crystal & space group & case & method & remark & result \\
\hline
reaction Al(CH3CH(CH2)CH3)2(dmap)* → Al(CH3CH(CH2)CH3)(dmap)* + CH3CH(CH2)CH3* on Al/Cu-terminated θ-CuAl2(101) & - & dmap: 1-dimethylamino-2-propoxide & optB88-vdW//rev-vdW-DF2 & this method puts whole depositions too far uphill & reaction energy with each species adsorbed separately -0.31 eV \\
aluminum nitride & - & Zr$_{\mathrm{Al}}$ center, charge 0, spin 1/2, about Cs symmetry, nucleus: Zr with 5 N at 2.06 to 2.74 Å, part of the defect and with the most spin & PBEsol on HSE06 geometries & hardly checked against measurements for such a metal; much of the isotropic part may be the PAW potential's error; the isotropic part is numerically unsure by about 3 MHz; the orbital term is left out, and may be large; the isotropic part lacks core polarization & ⁹¹Zr Fermi contact term A$_{iso}$ 58.6 MHz \\
silicon segregated at the Cu(111)∥Al-terminated wz-AlN(0001) coincidence interface & - & one solute atom per 0.72 nm², matched at 13:9 surface cells, rotated by 13.9°, AlN strained by -2.2% and -2.2% & r2SCAN & not checked against measurements; an idealized interface, with no sites tried inside the AlN; the conductor would break within itself first; includes a transfer of charge that parted faces wouldn't have & fracture-surface segregation energy of a solute from a substitutional site in bulk Cu to the AlN fracture surface, negative if bound -0.05 eV \\
magnesium zinc selenide MgZnSe$_{2}$ & P-4m2, No. 115 & Ag$_{\mathrm{Mg}}$ center, an ordered alloy & DD-RSH-CAM & less sure for a partly filled d or f shell; a lower state may be missing; this method missed its lab check & (+1/0) thermodynamic transition level above the valence band edge 0.47 eV; donor ionization energy (+1/0) 3.28 eV; acceptor ionization energy (0/−1) 1.02 eV; (0/−1) thermodynamic transition level below the conduction band edge 2.73 eV \\
near-interfacial V_Si center in a Si$_{4}$O$_{5}$N$_{2}$-on-Si(001) stack & - & 2.1 Å into the Si from interface 1, at a site bonded to 4 Si & TASK & one site in one model; a nearby site is lower; a lower state of another sort isn't counted; a broken-symmetry spin state; the same calculation in HSE06 missed its lab check & effective Hubbard correlation energy U of the defect at charge +1 0.66 eV; effective Hubbard correlation energy U of the defect at charge 0 0.46 eV; effective Hubbard correlation energy U of the defect at charge -1 0.74 eV \\
hafnium oxide & Pca2$_{1}$, No. 29 & N$_{\mathrm{O}}$-Ti$_{\mathrm{Hf}}$, charge +1, at a 3-fold site of O, C1 symmetry, local vibrational mode: the only one, mainly a stretch of O-N & PBEsol at r²SCAN's lattice & its lab check passed, but had no case like this; may lie within the host's longitudinal optical band & vibrational frequency in the harmonic approximation 841 cm^-1 \\
ruthenium & P6$_{3}$/mmc, No. 194 & Co solute atom at an Ru lattice site, coherent TB on (10-11), & RPBE on r²SCAN geometries & not checked against measurements; this method finds another magnetic state & segregation energy at the smaller site in the fault plane (negative = bound) -0.354 eV \\
amorphous In-Ga-O with In:Ga = 1:1 & - & O atom (neighbours Ga at 1.90 Å (which has 3 O), In at 2.16 Å (6 O), In at 2.20 Å (5 O); 4.43 Å from the defect) at an O vacancy holding one H (charge 0; as H on metal; the missing O was bonded to 1 In and 2 Ga; nearest metals Ga at 1.8 Å, In at 2.1 Å, Ga at 2.8 Å, In at 3.5 Å and Ga at 3.7 Å) & HSE06 on r²SCAN geometries & not checked against measurements; a learned potential made the glass; it may ionize in a larger cell; this form is never the stable one in HSE06 & ¹⁷O a$_{iso}$ -67.0 MHz; ¹⁷O HFC tensor principal value of least magnitude -54.7 MHz; intermediate-magnitude ¹⁷O A-tensor principal component -55.4 MHz; largest-magnitude principal value of the ¹⁷O hyperfine tensor -91.0 MHz \\
amorphous In-Zn-O with In:Zn = 1:1 & - & O atom (bonded to 3 In; 3.11 Å from the defect) at an O vacancy (charge +2; the missing O was bonded to 1 In and 2 Zn; nearest metals Zn at 2.1 Å, Zn at 2.1 Å, In at 2.5 Å, In at 3.4 Å and Zn at 3.5 Å) & LAK on r²SCAN geometries & such values missed their lab check; a learned potential made the glass & electric quadrupole coupling constant C_Q of the O-17 nucleus 4.96 MHz \\
Co(CH$_{2}$CHCH$_{2}$)(CO)$_{3}$ + AlH(CH$_{3}$)$_{2}$ → CoH(CO)$_{3}$ + Al(CH$_{2}$CHCH$_{2}$)(CH$_{3}$)$_{2}$ (gas-phase ligand exchange) & - & - & transition-state theory with Eckart tunneling on r²SCAN-D4//ωB97X-D3(BJ) (ωB97X-V for some structures) & not checked against measurements & decadic logarithm of the reaction rate constant in cm³ per molecule per second at 100 °C in the high-pressure limit -25.2; decadic logarithm of the reaction rate constant in cm³ per molecule per second at 200 °C in the high-pressure limit -23.0; decadic logarithm of the reaction rate constant in cm³ per molecule per second at 300 °C in the high-pressure limit -21.4; decadic logarithm of the reaction rate constant in cm³ per molecule per second at 400 °C in the high-pressure limit -20.4 \\
interfacial Ge dangling bond (Si₂Ge back-bonds) at SiO$_{2}$ on unstrained Si$_{0.25}$Ge$_{0.75}$(001) & - & 0.9 Å into the Si0.25Ge0.75 from interface 1, total charge 0, reaction: Ge-H → H in one of that atom's back bonds & HSE06 & one path at one site in one model; this method missed its lab check & forward reaction barrier 1.63 eV \\
gallium arsenide & - & S$_{\mathrm{As}}$-Vac$_{\mathrm{Ga}}$, charge 0, spin 1, about Cs symmetry, nucleus: Ga with 4 As at 2.46 to 2.48 Å, 4.5 Å from the atom with the most spin, mean of 2 alike & r²SCAN on HSE06 geometries & the ground state is unsure & N↑ − N↓ in the atom's Voronoi cell 0.032 electrons \\
rutile germanium dioxide & P4$_{2}$/mnm, No. 136 & Tc$_{\mathrm{Ge}}$ center, net spin 2 μB at charge +1 and 3 μB at charge 0 & HISS & such barriers missed their lab check, and real ones can be far lower & classical electron capture barrier at charge +1 from the configuration coordinate diagram 1.45 eV; Marcus activation energy for electron capture by the defect in charge state +1 1.65 eV; Marcus hole-capture barrier, q = 0 0.07 eV \\
pristine Co(0001) & - & N atom (bonded to 2 C and Si; one of 3 alike) of intact adsorbed SiH(NMe2)3, coverage 1.19 per nm² & r²SCAN ΔSCF on r²SCAN+rVV10 geometries & not checked against measurements; at best metastable, as a reacted form is lower; the hole is probably overscreened in this small cell & E$_{B}$(N 1s) + Φ(adsorbate-free surface) − E$_{B}$(N 1s, N bonded to 2 C and Si in gas-phase SiH(NMe2)3) 0.17 eV; final-state (screening) part of the N 1s shift (relative to N bonded to 2 C and Si in gaseous SiH(NMe2)3, after adding the adsorbate-free surface's work function) -1.69 eV \\
α-Al2O3 & R-3c & C on O's site next to interstitial Cu, charge +1, spin 1, about C1 symmetry, nucleus: Al with 5 O at 1.83 to 2.03 Å and 1 C at 2.11 Å, 2.11 Å from the atom with the most spin & HSE06 & the isotropic part lacks core polarization & isotropic component of the aluminum-27 hyperfine interaction 42.7 MHz; ²⁷Al dipolar hyperfine coupling b (A$_{∥}$ = a$_{iso}$ + 2b) 5.62 MHz \\
all-amorphous HfO$_{2}$-on-InGa$_{3}$Zn$_{2}$O$_{8}$ stack & - & In atom (bonded to 4 O at 2.05 to 2.07 Å; 3.0 Å from the defect's centre; 5.4 Å into the amorphous InGa3Zn2O8 from the other interface) at an O vacancy with added 2 H (charge +4; 6.2 Å into the amorphous InGa3Zn2O8 from the interface) in a stack & PBEsol ΔSCF on HSE06 geometries & atoms' shifts narrowly missed their lab check; one small model of the interface; includes a wider rearrangement of the stack; atoms move off their sites; the passivant doesn't stay bonded at the defect & In 3d core-level shift (CLS) referenced to the same atom in the defect-free cell 0.71 eV; In 3d binding-energy shift excluding final-state screening, vs. the same atom with no defect 0.75 eV; final-state component of the In 3d CLS vs. the same atom in the defect-free cell -0.04 eV \\
an extra Y atom in amorphous Ta50N32O18 & - & relaxed from the largest voids, mean over sites & r2SCAN & this method missed its lab check; a learned potential made the glass; other atoms move most in some hops; single hops understate the barrier to diffusion & minimum migration energy for one hop 1.98 eV; insertion energy at the transition state of the easiest hop, with respect to bulk Y -0.46 eV \\
the gas-phase dissociation Mg(EtCp)(OH)⁺ → Mg(EtCp)⁺ + OH & - & - & ωB97M-V//ωB97X-D3(BJ) & not checked against measurements & 0 K dissociation energy 2.91 eV \\
amorphous In-Zn oxide (In:Zn = 1:2) & - & Zn atom (bonded to 4 O; 2.94 Å from the defect) at interstitial H (charge -1; as H on metal; nearest metals Zn at 1.7 Å, Zn at 1.7 Å, Zn at 2.6 Å, Zn at 2.7 Å and Zn at 2.9 Å) & r2SCAN & such values missed their lab check; a learned potential made the glass; usually not the lowest form at this charge; includes a lasting rearrangement of the glass & ⁶⁷Zn quadrupolar coupling constant C_Q -18.4 MHz; quadrupolar asymmetry parameter η$_{Q}$ 0.77 \\
gallium antimonide & F-43m, No. 216 & in uniaxial strain normal to (111), lateral lattice held & r2SCAN & - & P-wave modulus M at small strain 111 GPa \\
magnesium oxide & - & Li$_{\mathrm{Mg}}$-N$_{\mathrm{O}}$, charge 0, spin 1, about C2v symmetry, nucleus: N with 5 Mg at 2.19 to 2.25 Å and 1 Li at 2.28 Å, part of the defect and with the most spin & HSE06 & - & a$_{iso}$(¹⁴N) 11.0 MHz; axial part b of the ¹⁴N hyperfine interaction (A∥ = a$_{iso}$ + 2b) -19.4 MHz; e²Qq/h (¹⁴N) -7.42 MHz; electric field gradient asymmetry parameter 0.00; N↑ − N↓ in the atom's Voronoi cell 1.579 electrons; s contribution to the site's PAW-sphere spin magnetisation 0.029 electrons \\
CH$_{2}$ at Al-terminated ZrAl$_{3}$(110) (D0₂₃ phase) & - & - & rev-vdW-DF2 & - & total net Bader charge summed over the adsorbate atoms -1.41 e; ΔWF on adsorption, 1.47 nm² per adsorbate 0.08 eV; maximum harmonic vibrational wavenumber of the adsorbate 2999 cm^-1 \\
the aqueous cleavage of the Si-C bond of Si(OH)3-CH3 (a cluster model of a low-k organosilicate) by HF2⁻ & - & 6 further explicit waters, etchant at 1 mol/L, an alternative to the lowest path found, associative path & LC-ωPBE-D3(BJ)/SMD//B3LYP-D4 & this method missed its lab check & overall free-energy barrier ΔG‡ (25 °C, largest climb from the reactants or any earlier minimum) 161.7 kJ mol⁻¹ \\
initially unpassivated gold (111) surface with chlorine adsorbed to an areal density of 6.9 atoms/nm² & - & reaction HCl(g) → Cl(surface) + 1/2 H2(g), 0.87 nm² cell & RPBE//r²SCAN+rVV10 & r2SCAN+rVV10 missed its lab check; a rebuilt layer, which a real surface needn't reach & mean reaction energy between zero coverage and this coverage 0.37 eV \\